Compound; Symmetry; System; Method; Remark; Result
InZn2Au2; P4/mbm; neutral indium-on-zinc antisite, 30-site supercell; HSE06; -; DOS within ~0.4 eV of EF 0.269 states/eV per atom
Bi2Ti6N; P-3m1; neutral bismuth self-interstitial, 27-site supercell; PBEsol; -; DOS within ~0.4 eV of EF 0.834 states/eV per atom
Cu2HgSnS2Te2; Fmm2; Ag substituting for Hg, 1 in 4; AM05; -; DOS within ~0.4 eV of EF 0.285 states/eV per atom
LiLaSn2; Cmcm; -; HSE06; -; DOS within ~0.4 eV of EF 0.232 states/eV per atom
RhIrFeV; I-4m2; iron-site nickel, 1 out of 8; PBEsol; doubtful; "DOS within ~0.4 eV of EF 0.920 states/eV per atom; spin polarization P close to the Fermi level -1.15 %; cell spin magnetic moment 3.017 μ_B; maximum spin magnetic moment on a single atom 2.337 μ_B"
RhRu3La2Ge4; P-4m2; neutral germanium-site vacancy (next to 1 Ge, 2 Rh and 2 Ru), 30-site supercell; PBEsol; -; DOS within ~0.4 eV of EF 0.596 states/eV per atom
Y2PTe; P63/mmc; Ta substituting for Y, 1 in 16; r²SCAN; -; DOS within ~0.4 eV of EF 0.356 states/eV per atom
MAX-phase GaTi2N; -; gallium-site tungsten, 1 out of 8; r²SCAN; -; DOS within ~0.4 eV of EF 0.426 states/eV per atom
A15 AlMo3; -; aluminum-site indium, 1 out of 8; r²SCAN+D3(BJ); -; DOS within ~0.4 eV of EF 0.426 states/eV per atom
Ti5Ge3; Fmmm; neutral germanium-site vacancy (10-fold site), 32-site supercell; r²SCAN+D3(BJ)-ATM; -; DOS within ~0.4 eV of EF 1.028 states/eV per atom
Al3Co3Si; R-3m; -; r²SCAN+rVV10; -; "DOS within ~0.4 eV of EF 0.377 states/eV per atom; spin polarization P close to the Fermi level 19.46 %; maximum spin magnetic moment on a single atom 0.490 μ_B"
Cr2ZnTe4; Fd-3m; neutral tellurium-site vacancy, 28-site supercell; r²SCAN; -; "DOS within ~0.4 eV of EF 0.225 states/eV per atom; spin polarization P close to the Fermi level 93.60 %; cell spin magnetic moment 25.96 μ_B; maximum spin magnetic moment on a single atom 3.601 μ_B"
LaYPd2; P4/mmm; neutral La vacancy, 32-atom cell; PBEsol; -; DOS within ~0.4 eV of EF 0.688 states/eV per atom
Al6GaAg2; C2/m; -; GAM; -; DOS within ~0.4 eV of EF 0.408 states/eV per atom
L12 Rh3Ti; -; titanium-site molybdenum, 1 out of 8; r²SCAN+SOC; -; DOS within ~0.4 eV of EF 0.762 states/eV per atom
Sn8CuAu7; P-3m1; neutral gold-on-tin antisite (site 3 of 4), 48-site supercell; r²SCAN+SOC; -; DOS within ~0.4 eV of EF 0.328 states/eV per atom